According to r²SCAN-D4//ωB97X-D3(BJ), the gas-phase ligand exchange HfF4 + SiH2Cl2 → HfClF3 + SiH2ClF (remark: not checked against measurements) has a reaction enthalpy at 298 K of -23.0 kJ/mol.
According to ωB97M-V//ωB97X-D3(BJ), the gas-phase ligand exchange Rh(CH2CHCH2)3 + SiH2I2 → Rh(CH2CHCH2)2I + SiH2ICH2CHCH2 (remark: not checked against measurements) has a reaction enthalpy at 298 K of -16.9 kJ/mol, a Gibbs energy of reaction at 100 °C and 1 bar of -28.7 kJ/mol, a Gibbs energy of reaction at 200 °C and 1 bar of -30.8 kJ/mol, a Gibbs energy of reaction at 300 °C and 1 bar of -32.7 kJ/mol and a Gibbs energy of reaction at 400 °C and 1 bar of -34.4 kJ/mol.